Calculated properties

When vacancy-compensated La-doped Pca2₁ Hf0.5Zr0.5O2, La on 6.25% of cation sites and vacancies on 1.56% of O sites ((111) film at +1% biaxial strain, one quasi-random Hf15Zr15La2O63 cell) is calculated with LDA (remark: not checked against measurements), the a is 5.242 Å, the lattice constant b is 5.044 Å and the c lattice parameter is 5.078 Å.

We ran r²SCAN on YPtP [P-6m2, No. 187] and found that its lattice constant a is 4.101 Å and its unit-cell parameter c is 3.920 Å.

We ran r2SCAN+rVV10 on layered hexagonal Al0.75Sc0.25N (layers constrained to be planar) doped with 18.8% Be on the cation sublattice and charge-compensated by 6.25% vacancies on the N sublattice (stress-free, one quasi-random Al27Sc12Be9N45 cell) (remark: not checked against measurements) and found that its a is 3.365 Å and its c lattice parameter is 4.232 Å.

When Sc-doped wurtzite GaN with Sc on 16.7% of cation sites ((0001) film at +3% biaxial strain, one quasi-random Ga40Sc8N48 cell) is calculated with LDA (remark: not checked against measurements), the a is 3.304 Å and the c lattice parameter is 5.034 Å.